DFT results

[LDA on r2SCAN+rVV10 geometries] CoSi2(001)/Pca2_1-Hf0.5Zr0.5O2(001)/CoSi2(001) junction in short circuit with Si termination of both electrodes, 8 cation planes thick, ordered alloy, fluorite-type CoSi2 strained to fit the film, abrupt single-domain model, polarization counted from cubic fluorite, with 1 O added for each outermost cation at its top interface, polarized toward the top interface (remark: not checked against measurements; the electrode is strained by up to 5.1%; an electrode reconstructed; includes any change in the interface's reconstruction): uncorrected reaction energy for adding oxygen to the stoichiometric interface from O2 at 0 K = -4.71 eV per O added